{"formula": "TiTa2W2B4C3", "sg": "P-6m2, #187", "xc": "r2SCAN", "rigidity modulus [GPa]": 264.8, "elastic modulus [GPa]": 626}
{"formula": "GeV2O7", "sg": "C2/c", "xc": "r2SCAN", "formation enthalpy [eV per atom]": -2.2}